With DFT (PBEsol), we obtain for orthorhombic BeN$_2$Si a theoretical widest gap near the Fermi level of 4.960 eV and a theoretical gap between filled and empty levels of 4.960 eV.